(10-12) Ba3BO3As surface in P63/mmc by r²SCAN (remark: may be polar) → E_surf 1.1 J/m^2
Cu2MgSnTe4 in I-42m, temperature: 300, carriers: electrons, doping: 19 by AMSET, without screening, in r²SCAN with spin-orbit coupling → μe (AMSET, 300 K) 772 cm2/V·s, Seebeck coefficient calculated with AMSET at 300 K and an electron concentration of 10¹⁹ cm⁻³ -184 uV/K, AMSET-calculated power factor (PF) at 300 K, maximised over electron concentration 15.8 μW/(cm K²)
(0 1 0) InMg2AgSe4 surface in Pmn21 by r²SCAN+rVV10 → E_surf 0.5 J/m^2
C14 Mg2Y by phonons alone in r²SCAN, at 300 K → electron MFP at 300 K (r²SCAN, incl. SOC correction if any) 4.2 nm, phonon contribution to the electrical resistivity at 300 K 41.65 μΩ·cm
Sr2GeTe2S2 in P21/m by r²SCAN+rVV10 → enthalpy of formation -1.4 eV/atom
InAg2 in P42/mnm by r²SCAN → cell volume per atom 19 Å³ per atom
Y2Hf2O5Se2 in I4/mmm by r²SCAN with independent particles and HSE06's gap, at 589 nm → birefringence Δn at 589 nm for a photon energy below the direct gap 0.015, real part of the refractive index at 589 nm (provided the direct gap exceeds the photon energy) 2.38
InHgBa in Imm2 by r²SCAN+rVV10 → enthalpy of formation -0.6 eV/atom
ScY3O6 in Ia-3 by HSE06 → calculated band-gap energy 5.4 eV
In2Zr4N in I41/amd by r²SCAN → cell volume per atom 20 Å³ per atom
Sn6Co3V3Er in P6mm by r²SCAN (remark: 4f moments left out; the magnetic order is undecided) → largest site-resolved magnetic moment 1.48 μ_B, magnetization 0.00 T, magnitude of the spin polarization at the Fermi level 0.00 %, energy gain of the FM state over the most stable alternative spin configuration -2 meV per magnetic atom
Hf3Sr2O8 in C2/m by r²SCAN, of the electrons alone, at long wavelengths → real part of the refractive index 1.880, birefringence 0.168
TiNaCsO3 in Cmcm by HSE06 → cell volume per atom 16 Å³ per atom
AlPd2 in Pnma by r²SCAN → enthalpy of formation -0.8 eV/atom
YPt7Al2 in I4/mmm by r²SCAN+rVV10 → cell volume per atom 16 Å³ per atom
BaMg2UN4 in Fmm2, (010) surface by r²SCAN → ionisation energy 3.4 eV
Pd12MgLi6 in R-3 by r²SCAN+rVV10 → principal plasma energy ratio ħω_p,mid/ħω_p,max 0.78, solar absorptivity of a planar surface 37 %, daylight transmittance at a film thickness of 10 nm 25 %, Q_LSP (−ε′/ε″) at 1064 nm 0.36, reflectance at 1064 nm 68 %, polarization contrast in reflectance at 1064 nm 5 points
AcMnO3 in Pm-3m by r²SCAN → calculated band-gap energy 0.0 eV
MnFeCo6 in P4/mmm, (101) surface by r²SCAN → E_surf 2.5 J/m^2
Ni3Co2 in I4/mmm by Meep, on r²SCAN → dense L/S contrast of the mask 96.3 %, mask's best-focus shift between two pitches 6.9 nm
Ru3Sr2O10 in C2 by HSE06 → calculated band-gap energy 1.8 eV
Sn4Mn in I4/mmm by r²SCAN+rVV10, for the best-conducting or the mean polarisation → lowest plasmon resonance energy (max-conductivity or avg. polarization) 13.89 eV
(11-20) ordered InSe0.5S0.5 surface in P3m1 by r²SCAN+rVV10 (remark: perhaps lowered by a distortion) → E_surf 0.4 J/m^2
Zr4HfN4 in I4/m by r²SCAN → calculated band-gap energy 0.0 eV